r²SCAN run on zinc-blende InP, P vacancy, charge +1, atom: In with 3 P at 2.60 to 2.65 Å and 1 In at 3.27 Å, 2.1 Å from the defect (remark: the vacancy's electrons may be shared out unevenly) finished: Bader charge of In (ground state) = 0.55 e, change in the Bader charge of In (from the perfect crystal) = -0.27 e